First-principles data

Q: What does r2SCAN+D3(BJ) give for orthorhombic C6H11NO2 [#33] (external pressure of 2 GPa)?
A: The distance from O to its farthest first-shell neighbor is 1.262 angstrom and the relative change in volume ΔV/V_0 is -7.164 %.

Task: estimate the DFT (PBEsol) result for NaSrSbCl6 [P312] (remark: without LO-TO splitting).
Answer: ω_max(Γ) 240 cm^-1

Q: What does HSE06 hybrid DFT give for monoclinic Ti4C2SnPb [#10]?
A: The mean density of states in a window of roughly ±0.2 eV centred on E_F is 0.457 states/eV per atom.

Q: What does DFT (PBEsol) give for orthorhombic Ni4Co2FeMn [#25]?
A: The atomic volume is 11 Å^3/atom.

Q: What does r2SCAN meta-GGA give for cubic Ru3Ge [#225] (remark: doubtful: the cell is unstable against strain in DFT)?
A: The bulk modulus B is 227 GPa.

Task: estimate the DFT (PBEsol) result for tetragonal Fe2NbTi3 [#123].
Answer: lowest ω_opt(Γ) (< 0 if imaginary) 106.8 cm^-1

Q: What does HISS give for orthorhombic Pt6CoW [#69]?
A: The mean density of states in a window of roughly ±0.2 eV centred on E_F is 0.347 states/eV per atom, the spin polarization around the Fermi energy is 1.19 % and the highest spin magnetic moment among all atomic sites is 2.538 Bohr magnetons.

Task: estimate the HSE06 hybrid DFT result for hexagonal YGe [#194] (hexagonal wurtzite as starting point).
Answer: mean density of states in a window of roughly ±0.2 eV centred on E_F 1.113 states/eV per atom and average electron speed at the Fermi level 3.091 10⁵ m/s

Task: estimate the DFT-LDA result for PbCuSeF [P4/nmm].
Answer: hole conductivity effective mass (directional harmonic mean) 0.804 m_e

Task: estimate the rVV10 result for monoclinic C10H8As3O6Ta [#5].
Answer: lowest ω_opt(Γ) (< 0 if imaginary) -114.2 cm^-1

Task: estimate the BEEF-vdW result for tetragonal CoSi4O10 [#130].
Answer: highest spin magnetic moment among all atomic sites 1.961 Bohr magnetons

Task: estimate the MS-PBEl result for tetragonal Co4TaNb3 [#123].
Answer: net magnetization 0.9 μ_B/atom

Q: What does HSE06 hybrid DFT give for Sr3SnTe4 [Pmm2] (+2% uniaxial strain along [001])?
A: The theoretical min. direct gap is 1.312 eV, the energy difference ΔE with respect to the unstrained lattice is 1.825 meV atom⁻¹ and the tension-positive uniaxial stress is 0.817 GPa.

Task: estimate the LAK result for tetragonal Cu3Zr5 [#123] ((001) plane strained biaxially by +0.5%).
Answer: theoretical band gap 0.0 eV

Task: estimate the DFT (PBEsol) result for orthorhombic Al3BN4 [#44].
Answer: hole conductivity effective mass (directional harmonic mean) 1.040 m_e

Q: What does PBEsol+DMFT give for Ti2NbTe4 [C2/m] (+1.5% biaxial strain in the (001) plane)?
A: The largest screened d-shell local moment in the paramagnetic phase is 0.741 Bohr magnetons, the largest unscreened (instantaneous) d-shell local moment is 1.896 Bohr magnetons and the quasiparticle mass enhancement factor m*/m_b is 1.696.